At the hybrid DFT (HSE06) level, a (110) slab of tetragonal Cu2Pd3W [P4/mmm, tetragonal] (3.9 Å film) (remark: doubtful: it includes the strain energy of another functional's geometry) shows a surface energy of 1.8 J/m².
At the DFT (r2SCAN) level, a (010) slab of orthorhombic InPd2 [Pnma, orthorhombic] (10.4 Å film) shows a surface energy of 1.3 J/m².
At the BEEF-vdW level, a (010) slab of monoclinic RuKO3 [P21/c, monoclinic] (8.2 Å film) (remark: doubtful: it includes the strain energy of another functional's geometry) shows a surface energy of 0.4 J/m².
According to DFT (r2SCAN), a (100) slab of tetragonal NiCoLaAs2 [I-4m2, tetragonal] (8.1 Å film) (remark: doubtful: it includes the strain energy of another functional's geometry) has a surface energy of 1.1 J/m².
At the PET-OMAD-S (machine-learned potential) level, the (100) surface of LaSc2Rh9 [C2/m] (8.4 Å film) shows a surface energy of 1.7 J/m².
According to hybrid DFT (HSE06), a (101) slab of tetragonal MoNb4 [I4/m, tetragonal] (8.8 Å film) (remark: doubtful: it includes the strain energy of another functional's geometry) has a surface energy of 2.8 J/m².
At the r2SCAN+D3(BJ)-ATM level, the (10-10) surface of LiSnS2 [R-3m] (4.3 Å film) (remark: doubtful: a label or description may not fit the structure that was computed) shows a surface energy of 0.4 J/m².
According to r2SCAN+rVV10, the (110) surface of ZrRuFeSn [F-43m] (11.1 Å film) (remark: doubtful: it includes the strain energy of another functional's geometry) has a surface energy of 2.1 J/m².
According to DFT (r2SCAN), a (110) slab of orthorhombic In2Y3Sr [Pmc21, orthorhombic] (9.3 Å film) (remark: doubtful: it includes the strain energy of another functional's geometry) has a surface energy of 1.0 J/m².
At the PET-OMat-S (machine-learned potential) level, a (100) slab of orthorhombic Pd5Rh [Cmmm, orthorhombic] (7.7 Å film) shows a surface energy of 1.6 J/m².
At the DFT (r2SCAN) level, a (0001) slab of rhombohedral Al4Co2Ir [R-3m, rhombohedral] (19.4 Å film) shows a surface energy of 1.9 J/m².
According to SG4, the (010) surface of Sc3RhGaAl2Sn2 [Amm2] (17.9 Å film) (remark: doubtful: it includes the strain energy of another functional's geometry) has a surface energy of 1.2 J/m².
At the HSE12s level, a (11-20) slab of trigonal Al6Cu3Mn [P3m1, trigonal] (4.1 Å film) (remark: doubtful: it includes the strain energy of another functional's geometry) shows a surface energy of 0.9 J/m².
At the DFT (PBEsol) level, a (001) slab of orthorhombic GaInCa3 [Cmcm, orthorhombic] (7.9 Å film) shows a surface energy of 0.7 J/m².
At the PET-MAD-S 1.6+D3(BJ) (machine-learned potential) level, a (010) slab of orthorhombic NbAgCs2S4 [Fddd, orthorhombic] (17.6 Å film) shows a surface energy of 0.3 J/m².
At the DFT (PBEsol) level, a (100) slab of tetragonal Ni2TbP2 [I4/mmm, tetragonal] (3.8 Å film) shows a surface energy of 1.7 J/m².
At the DFT (PBEsol) level, a (001) slab of orthorhombic MoZrGe [Pnma, orthorhombic] (16.6 Å film) shows a surface energy of 2.4 J/m².
At the vdW-DF3-opt1 level, a (100) slab of tetragonal Rh2BaGeP [I4mm, tetragonal] (4.0 Å film) (remark: doubtful: it includes the strain energy of another functional's geometry) shows a surface energy of 1.3 J/m².
At the HSE12 level, the (001) surface of ZrPtGa2 [Pnma] (4.9 Å film) (remark: doubtful: it includes the strain energy of another functional's geometry) shows a surface energy of 1.8 J/m².
At the PET-OMat-S (machine-learned potential) level, a (100) slab of tetragonal InNi8 [I4/mmm, tetragonal] (7.6 Å film) shows a surface energy of 2.2 J/m².
According to hybrid DFT (HSE06), a (001) slab of monoclinic PtGeSb [P21/c, monoclinic] (5.8 Å film) (remark: doubtful: it includes the strain energy of another functional's geometry) has a surface energy of 0.8 J/m².
According to DFT (r2SCAN), a (010) slab of orthorhombic Cd4S3Se [Pmn21, orthorhombic] (14.4 Å film) has a surface energy of 0.4 J/m².
According to DFT (PBEsol), the (001) surface of Ta2Mo2C3 [C2/m] (5.2 Å film) has a surface energy of 2.5 J/m².
According to DFT (r2SCAN), a (10-11) slab of hexagonal CuAu3 [P63/mmc, hexagonal] (10.1 Å film) has a surface energy of 1.1 J/m².
At the DFT (r2SCAN) level, a (11-20) slab of trigonal CuNiCo4 [P3m1, trigonal] (4.9 Å film) shows a surface energy of 2.4 J/m².
At the HISS level, the (001) surface of ZrTaC2 [P4/nmm] (9.1 Å film) (remark: doubtful: it includes the strain energy of another functional's geometry) shows a surface energy of 1.7 J/m².
According to SevenNet-l3i5 (machine-learned potential), a (100) slab of tetragonal CuSr2O2ClI [I4mm, tetragonal] (9.9 Å film) has a surface energy of 0.6 J/m².
At the DFT (r2SCAN) level, a (010) slab of orthorhombic AgAuK2O4 [Amm2, orthorhombic] (4.3 Å film) shows a surface energy of 0.2 J/m².
According to DFT (r2SCAN), the (100) surface of Na3CrO4 [I-42m] (5.0 Å film) has a surface energy of 0.7 J/m².
According to WC, a (100) slab of tetragonal GaRb4I5 [I4, tetragonal] (11.2 Å film) (remark: doubtful: it includes the strain energy of another functional's geometry) has a surface energy of 0.1 J/m².
At the hybrid DFT (HSE06) level, a (001) slab of tetragonal AuNi [P4/nmm, tetragonal] (6.9 Å film) (remark: doubtful: it includes the strain energy of another functional's geometry) shows a surface energy of 0.8 J/m².
According to DFT (r2SCAN), the (001) surface of LaRhGe2 [Cmcm] (6.5 Å film) has a surface energy of 1.1 J/m².